DFT results

* H interstitial near the 4H-SiC(11-20)/nitrided SiO2 interface, 4.9 Å inside a-SiO2 from interface 2, coordinated by 1 O (q = +1) or 1 Si (q = -1): HISS (remark: one site in one model; a metastable level in HSE06; the same calculation in HSE06 missed its lab check) E(+1/0) − EV in terms of the 4H-SiC valence band edge 2.94 eV
* an O vacancy near the interface of Al2O3 on 4H-SiC(0001), 0.8 Å into the amorphous Al2O3 from interface 1, the Si face, (0001), of 4H-SiC against Al2O3: r2SCAN (remark: one site in one model; a metastable level in HSE06; includes a wider rearrangement of the stack; the same calculation in HSE06 missed its lab check) E(+1/0) − EV in terms of the 4H-SiC valence band edge 0.68 eV